Computed values

Al$_7$BN$_8$ [Cm], As in an interstitial position, ordered alloy by DD-RSH-CAM (remark: a lower state may be missing; this method missed its lab check on levels) -> zero-phonon line (ZPL) for hole capture at q = +1 3.12 eV, lattice relaxation energy for hole capture by the +1 charge state 1.55 eV, average vibrational quantum for hole capture by a center of charge +1 51 meV, classical hole capture barrier from the configuration coordinate diagram (initial charge +1) 0.40 eV, peak photon energy emitted if hole capture by the +1 charge state is radiative 1.57 eV, FWHM at 300 K of the luminescence from hole capture by a centre of charge +1 0.76 eV
As$_2$Se$_3$ [C2/m], O in an interstitial position by r²SCAN+rVV10 with HSE06 band edges (remark: a lower state may be missing; this method missed its lab check on levels) -> ZPL (e⁻ capture at q = -1) 0.66 eV, lattice relaxation energy for electron capture by the -1 charge state 0.19 eV, mean phonon energy ħω for electron capture at q = -1 28 meV, classical electron capture barrier ΔE$_b$ (initial charge -1) 0.28 eV, emission FWHM at 300 K for electron capture in charge state -1 0.25 eV